First-principles data

Compound	Case	Method	Remark	E_seg,min (from a substitutional site in bulk Al₃Sc, negative if bound) [eV]
Cu substituting for Sc at the Σ5 (210)[001] symmetric tilt grain boundary in L12 Al3Sc	one solute atom per 1.12 nm²	r²SCAN	not checked against measurements; the solute relaxes over 1 Å off that site	-1.24